Calculated properties

hybrid DFT (HSE06) gives Se_As-V_Ga in gallium monoarsenide (GaAs) (charge 0, spin 1, about Cs symmetry, nucleus: As with 4 Ga at 2.45 to 2.48 Å, 4.09 Å from the atom with the most spin, mean of 2 alike) (remark: the ground state is unsure; the isotropic part lacks core polarization; in a test radical the isotropic part was over 25% off the all-electron value) a Fermi contact hyperfine constant of ⁷⁵As of 14.2 MHz and a ⁷⁵As anisotropic hyperfine constant b (A∥ = a + 2b) of 8.49 MHz.